Computed values

* KNi2AlO6 (P-31m): HSE06 bulk modulus in HSE06 74 GPa, shear modulus in HSE06 37 GPa, Young's modulus in HSE06 95 GPa
* NaReO4 (I41/a): HSE06 (remark: relaxed again to a volume 9% larger than its try's) bulk modulus in HSE06 25 GPa, shear modulus in HSE06 11 GPa, Young's modulus in HSE06 28 GPa